Calculated properties

At the r2SCAN molecular dynamics level, the recoil ejection of HfF from the surface of hydroxylated monoclinic HfO2(-111), with 2.3 terminal OH and 2.3 bridging OH per nm², then modified (OH replaced by F: 3.1 per nm²) (kick along the outward normal to the group HfF as a whole with ligands that it shared with its neighbours, which has 6 Hf-O and 1 F-Hf bonds to the surface and whose Hf lies 2.66 Å below the highest atom, 1.31 nm² cell at 0 K, one trajectory after a recoil of 22.49 eV, the departing fragment being the kicked atoms with any ligands that hung on them, less any that have broken away) (remark: may be off, as the trajectory didn't conserve energy well) shows a sphere-integrated spin magnetization of the escaping fragment at 100.3 fs of 0.00 Bohr magnetons, a sphere-integrated spin magnetization of the escaping fragment at 121.3 fs of 0.00 Bohr magnetons, a sphere-integrated spin magnetization of the escaping fragment at 145.3 fs of 0.00 Bohr magnetons, a sphere-integrated spin magnetization of the escaping fragment at 173.8 fs of 0.00 Bohr magnetons, a sphere-integrated spin magnetization of the escaping fragment at 200.8 fs of 0.00 Bohr magnetons and a sphere-integrated spin magnetization of the escaping fragment at 229.3 fs of 0.00 Bohr magnetons.

According to r2SCAN molecular dynamics, the recoil ejection of HCl from the surface of SiO2(0001) (α-quartz) slab with a bare, siloxane-closed surface and 7.0 HCl per nm² added (kick along the outward normal to the group HCl as a whole, which has no covalent bonds to the surface and whose Cl is outermost, 1.44 nm² cell at 0 K, one trajectory after a recoil of 0.1972 eV, the departing fragment being the kicked atoms with any ligands that hung on them, less any that have broken away) (remark: may be off, as the trajectory didn't conserve energy well) has a sphere-integrated spin magnetization of the escaping fragment at 49.3 fs of 0.00 Bohr magnetons, a sphere-integrated spin magnetization of the escaping fragment at 100.3 fs of 0.00 Bohr magnetons, a sphere-integrated spin magnetization of the escaping fragment at 157.3 fs of 0.00 Bohr magnetons, a sphere-integrated spin magnetization of the escaping fragment at 226.3 fs of 0.00 Bohr magnetons, a sphere-integrated spin magnetization of the escaping fragment at 314.8 fs of 0.00 Bohr magnetons and a sphere-integrated spin magnetization of the escaping fragment at 403.3 fs of 0.00 Bohr magnetons.

According to r2SCAN molecular dynamics, the recoil ejection of AlF from the surface of pristine Al(111) after an uptake of 10.9 F atoms nm⁻² (E_recoil = 8.323 eV applied to AlF as a whole along the outward surface normal, 4 Al-F surface bonds, Al 1.55 Å below the topmost atom, 0.83 nm² cell, 0 K, single trajectory, desorbing fragment = kicked atoms and any ligands dragged along, minus those lost) has a sphere-integrated spin magnetization of the escaping fragment at 152.04 fs of 0.27 Bohr magnetons and a sphere-integrated spin magnetization of the escaping fragment at 194.54 fs of 0.26 Bohr magnetons.

At the r2SCAN molecular dynamics level, the recoil ejection of ZrF from the surface of initially bare monoclinic ZrO2(-111), then modified (O replaced by 2 F: 10.5 per nm²) (kick along the outward normal to the group ZrF as a whole with ligands that it shared with its neighbours, which has 3 Zr-O, 4 Zr-F and 1 F-Zr bonds to the surface and whose Zr lies 4.33 Å below the highest atom, 1.33 nm² cell at 0 K, one trajectory after a recoil of 19.78 eV, the departing fragment being the kicked atoms with any ligands that hung on them, less any that have broken away) (remark: may be off, as the trajectory didn't conserve energy well) shows a sphere-integrated spin magnetization of the escaping fragment at 9.06 fs of 0.00 Bohr magnetons, a sphere-integrated spin magnetization of the escaping fragment at 19.05 fs of 0.00 Bohr magnetons, a sphere-integrated spin magnetization of the escaping fragment at 30.03 fs of 0.00 Bohr magnetons, a sphere-integrated spin magnetization of the escaping fragment at 41.61 fs of 0.00 Bohr magnetons, a sphere-integrated spin magnetization of the escaping fragment at 54.76 fs of 0.00 Bohr magnetons and a sphere-integrated spin magnetization of the escaping fragment at 68.85 fs of 0.00 Bohr magnetons.

At the r2SCAN molecular dynamics level, the recoil ejection of Ge from the surface of O/Ge(100) at a coverage of 1.6 nm⁻² (substrate initially bare with p(2×2) buckled dimers) (kick along the outward normal to the Ge atom, which has 3 Ge-Ge and 2 Ge-O bonds to the surface and lies 0.82 Å below the highest atom, 1.28 nm² cell at 0 K, one trajectory after a recoil of 5.984 eV, the departing fragment being the kicked atoms with any ligands that hung on them, less any that have broken away) shows a sphere-integrated spin magnetization of the escaping fragment at 14.63 fs of 0.00 Bohr magnetons, a sphere-integrated spin magnetization of the escaping fragment at 27.8 fs of 0.00 Bohr magnetons, a sphere-integrated spin magnetization of the escaping fragment at 45.05 fs of 0.21 Bohr magnetons, a sphere-integrated spin magnetization of the escaping fragment at 62.99 fs of 0.05 Bohr magnetons, a sphere-integrated spin magnetization of the escaping fragment at 83.99 fs of 0.06 Bohr magnetons and a sphere-integrated spin magnetization of the escaping fragment at 110.99 fs of 0.02 Bohr magnetons.

At the r2SCAN molecular dynamics level, the recoil ejection of Si from the surface of reconstructed clean β-Si3N4(0001) (kick 50° from the outward normal at a random open azimuth to the Si atom, which has 3 Si-N bonds to the surface and lies 0.66 Å below the highest atom, 1.50 nm² cell at 0 K, one trajectory after a recoil of 22.33 eV, the departing fragment being the kicked atoms with any ligands that hung on them, less any that have broken away) shows a sphere-integrated spin magnetization of the escaping fragment at 60.52 fs of 0.01 Bohr magnetons, a sphere-integrated spin magnetization of the escaping fragment at 71.24 fs of 0.00 Bohr magnetons and a sphere-integrated spin magnetization of the escaping fragment at 99.06 fs of 0.09 Bohr magnetons.

According to r2SCAN molecular dynamics, the recoil ejection of Cu from the surface of pristine Cu(110) after an uptake of 11.2 Cl atoms nm⁻² (kick along the outward normal to the Cu atom, which has 3 Cu-Cu and 3 Cu-Cl bonds to the surface and lies 0.84 Å below the highest atom, 0.72 nm² cell at 0 K, one trajectory after a recoil of 4.862 eV, the departing fragment being the kicked atoms with any ligands that hung on them, less any that have broken away) has a sphere-integrated spin magnetization of the escaping fragment at 14.69 fs of 0.00 Bohr magnetons, a sphere-integrated spin magnetization of the escaping fragment at 27.08 fs of 0.00 Bohr magnetons, a sphere-integrated spin magnetization of the escaping fragment at 43.12 fs of 0.00 Bohr magnetons, a sphere-integrated spin magnetization of the escaping fragment at 61.64 fs of 0.00 Bohr magnetons, a sphere-integrated spin magnetization of the escaping fragment at 80.74 fs of 0.00 Bohr magnetons and a sphere-integrated spin magnetization of the escaping fragment at 116.18 fs of 0.00 Bohr magnetons.